How well do first-principles methods describe Al2CrS4 (Fd-3m)?

Density: lab: 3.19 g/cm³ (spinel, X-ray density); 3.18 g/cm³ (spinel, X-ray density) | calculated: DFT (r2SCAN) 3.03 g/cm³